P4/mmm FePt(100) on Pnma GdGaO3(100), fit 3
functional: r2SCAN+rVV10
remark: this method failed a lab check: work of separation
work of separation: 1.83 J/m2

F-43m NiMnSb(111) on P63mc InN(0001)A
functional: r2SCAN+rVV10
remark: this method failed a lab check: work of separation
work of separation: 2.88 J/m2

GaSb/In0.5625Al0.4375As0.8125Sb0.1875 on GaSb(001)
functional: HSE06 + spin-orbit coupling
barrier height for electrons going from GaSb to In0.5625Al0.4375As0.8125Sb0.1875: -0.345 eV
barrier height for holes going from GaSb to In0.5625Al0.4375As0.8125Sb0.1875: 0.550 eV
calculated bandgap of GaSb: 0.589 eV
calculated bandgap of In0.5625Al0.4375As0.8125Sb0.1875: 0.795 eV

(100)-oriented Ca1 F4 Pb1 surface in P4/mmm, tetragonal
functional: DFT-r2SCAN
E_surf: 0.36 J/m2